Computed values

antipolar orthorhombic (Pbca) HfO$_2$ co-doped with 9.38 cat.% Ga and 9.38 cat.% P, cell and ions relaxed to zero stress, single Hf$_{26}$Ga$_3$P$_3$O$_{64}$ SQS cell
functional: HSE06 on r2SCAN+rVV10 geometries
remark: not checked against measurements
relative energy with respect to the monoclinic phase: 195.1 meV per formula unit

antipolar orthorhombic (Pbca) ZrO$_2$ co-doped with 12.5 cat.% Al and 6.25 cat.% W, cell and ions relaxed to zero stress, single Zr$_{26}$Al$_4$W$_2$O$_{64}$ SQS cell
functional: r2SCAN
remark: not checked against measurements
relative energy with respect to the monoclinic phase: 103.4 meV per formula unit

t-phase ZrO$_2$ (space group P42/nmc) with 6.25 cation% La and 6.25 cation% V, cell and ions relaxed to zero stress, single Zr$_{28}$La$_2$V$_2$O$_{64}$ SQS cell
functional: LDA
remark: the same calculation in r2SCAN+rVV10 missed its lab check
relative energy with respect to the monoclinic phase: -35.9 meV per formula unit